First-principles data

According to DFT-LDA, zinc germanium dinitride [P2$_{1}$/c, monoclinic] (remark: doubtful: it includes the strain energy of another functional's geometry) has a structural energy difference relative to the Pna21 form of 84.20 meV atom⁻¹.
At the DFT-LDA level, magnesium silicon nitride [R$\bar{3}$m, rhombohedral] shows a structural energy difference relative to the Pna21 form of 203.7 meV atom⁻¹.
According to r2SCAN meta-GGA, fluorite silicon(IV) oxide (remark: doubtful: it includes the strain energy of another functional's geometry) has a structural energy difference relative to the Pna21 form of 1299 meV atom⁻¹.
At the PBE+D3(BJ) level, α-zinc(II) chloride shows a structural energy difference relative to the Pna21 form of -2.72 meV atom⁻¹.
According to MS2, alpha-lithium metagallate [R$\bar{3}$m, rhombohedral] (remark: doubtful: it includes the strain energy of another functional's geometry) has a structural energy difference relative to the Pna21 form of -39.46 meV atom⁻¹.
According to DFT (PBE), aluminum(III) oxide [R$\bar{3}$, rhombohedral] has a structural energy difference relative to the Pna21 form of 48.61 meV atom⁻¹.
At the r²SCAN+rVV10 level, scandium sesquioxide [C2/m, monoclinic] shows a structural energy difference relative to the Pna21 form of -16.78 meV atom⁻¹.
According to PET-OMAD-S (machine-learned potential), MgSiSb$_{2}$ [R$\bar{3}$m, rhombohedral] has a structural energy difference relative to the Pna21 form of 39.38 meV atom⁻¹.